First-principles data

Crystal, Symmetry, System, Functional, Remark, Result
Ir substituting for Pd in freestanding pentagonal-structured monolayer PdS2, -, -, rev-vdW-DF2, not checked against measurements, formation energy when neutral (from fcc Ir and fcc Pd) 1.09 eV
"Mo (110), bare", -, "MoO2Cl2 adsorbed on a full inhibitor layer of 1,2,4-triazole (bound by triazole → C2H3N3*; 2.6 per nm²), less one molecule per cell,, A = 1.54 nm² per cell", transition-state theory on r²SCAN+rVV10, not checked against measurements; with estimated vibrations, Arrhenius activation energy for molecular desorption (400 °C) 5.08 eV; log10 of the frequency factor for molecular desorption in s⁻¹ at 400 °C 18.2; common logarithm of k_des in s⁻¹ for the molecularly adsorbed species leaving intact at 250 °C -30.8; common logarithm of k_des in s⁻¹ for the molecularly adsorbed species leaving intact at 400 °C -19.9; common logarithm of k_des in s⁻¹ for the molecularly adsorbed species leaving intact at 550 °C -13.0
interstitial H in amorphous InGaZnO4 (cooled at 270 K/ps), -, "168-atom sample no. 1, Fermi level at the conduction band minimum, against ½H2", r2SCAN meta-GGA, a learned potential made the glass; not checked against measurements, "E_f at the most stable site (q = +1) -1.15 eV; formation energy E_f at the most favorable site for charge -1, with the -1 state restricted to the hydride 0.62 eV; most-stable-site formation energy (charge -1, OH plus two adjacent trapped electrons) 0.33 eV"
the gas-phase insertion RhCl(CO)2 + SiF2 → Rh(SiClF2)(CO)2, -, -, PW6B95-D3(BJ)//ωB97X-D3(BJ), the same calculation in ωB97M-V missed its lab check on transition metals' reaction enthalpies, reaction enthalpy ΔH_r (298 K) -225.3 kJ mol⁻¹
amorphous In-Ga-Zn oxide (In:Ga:Zn = 1:3:6), -, "Zn atom (bonded to 4 O; to 6 O without the defect; 3.44 Å from the defect) at an O vacancy holding one H (charge -1; as H on metal; the missing O was bonded to 2 In, 1 Ga and 1 Zn; nearest metals In at 2.0 Å, Zn at 2.0 Å, Ga at 2.5 Å, In at 2.6 Å and Zn at 3.1 Å)", r2SCAN meta-GGA, "not checked against measurements; a learned potential made the glass; the structure isn't a minimum in HSE06; metals trap two of the electrons, and in HSE06 such forms are almost never as stable as charge +1; includes a lasting rearrangement of the glass; without the cell's charged background, about 0.2 eV higher per unit of positive charge; with the core hole its sign may differ", Zn 1s BE shift (initial state only) vs. mean Zn BE of the defect-free film -0.08 eV; initial-state zinc 1s core-electron binding energy minus that of the same atom without the defect 0.14 eV
amorphous SiO2 at 4.1 OH per nm² with surface O-MoOCl3* formed via O-H* + MoOCl4 → O-MoOCl3* + HCl, -, "reaction MoOCl3* + H2 → MoHOCl2* + HCl, A = 1.45 nm² per cell", r²SCAN+rVV10, one patch of a glass that a learned potential made; the slab has a lower form, d_TS(H–Cl) of the bond formed in the reaction 2.05 angstrom; d_TS(Mo–H) of the bond formed in the reaction 2.06 angstrom; transition-state distance of the cleaved H-H bond 0.79 angstrom; d_TS(Mo–Cl) of the bond cleaved in the reaction 2.45 angstrom; lower bound on ν_imag of the transition state 222 cm⁻¹; zero-point energy difference between the transition state and the separated reactants 0.13 eV
clean (110)-oriented RuAl surface, -, "I atom (bonded to Ti, and to 2 Ru of the surface; one of 3 alike) of intact adsorbed TiI4, surface concentration Γ = 1.00 nm⁻²", RPBE ΔSCF on r²SCAN+rVV10 geometries, "not checked against measurements; partly dissociated, with a bond stretched by over 18%; at best metastable, as a reacted form is lower", "core-level I 3d5/2 binding-energy shift (relative to I bonded to Ti in gaseous titanium tetraiodide, after adding the adsorbate-free surface's work function) -1.49 eV"
wurtzite AlN, -, "molybdenum-on-aluminum substitution (Mo_Al), defects of charge +3, no scattering by free electrons or holes, mean over crystal directions", PBEsol (partly with r²SCAN force constants) + T-matrix and Boltzmann transport, "the same calculation in r2SCAN missed its lab check on dopants that give free carriers; the defect's scattering is probably a little low; from a small supercell, whose images affect the defect strongly", defect concentration n_d that lowers κ_L by 10% at room temperature 3.3e+18 cm^-3; defect concentration n_d that lowers κ_L by 50% at room temperature 4.3e+19 cm^-3
isolated Cl⁰–Br⁰ atom pair, -, lowest-energy spin-unrestricted solution found, scalar-relativistic r²SCAN, -, number of excess majority-spin electrons at a distance of 0.2 Å 2; number of excess majority-spin electrons at a distance of 0.25 Å 2; number of excess majority-spin electrons at a distance of 0.3 Å 2; number of excess majority-spin electrons at a distance of 0.35 Å 2; number of excess majority-spin electrons at a distance of 0.4 Å 2; number of excess majority-spin electrons at a distance of 0.45 Å 2
CuAl, C2/m, "Cu vacancy, the 4i Cu site whose nearest neighbor is Al at 2.49 Å, cell with β = 125°", RPBE + dilute-defect thermodynamics, not checked against measurements, effective defect formation energy in the stoichiometric compound at low temperature 0.36 eV
aqueous cleavage of the Si-Si bond of Si(SiH3)(PH2)(OH)-SiH3 (a cluster model of silicon with phosphorus) by HF2⁻, -, "3 extra explicit H2O, [etchant] = 1 M, associative pathway", ωB97M-V/C-PCM//B3LYP-D4, this method missed its lab check; the change with temperature is unreliable, base-10 logarithm of the per-bond Eyring rate in s⁻¹ at 80 °C and an etchant concentration of 1 mol L⁻¹ 0.5
OH-terminated amorphous HfO2 (6.7 OH nm⁻²), -, "bis(ethylcyclopentadienyl)ruthenium adsorbed on a full inhibitor layer of (dimethylamino)trimethylsilane (bound by SiMe3(NMe2) + H* → SiC3H9* + C2H7N; 2.5 per nm²), less one molecule per cell,, A = 1.19 nm² per cell", r²SCAN+rVV10, not checked against measurements; one patch of a glass that a learned potential made, non-dissociative adsorption energy (negative if bound) -1.05 eV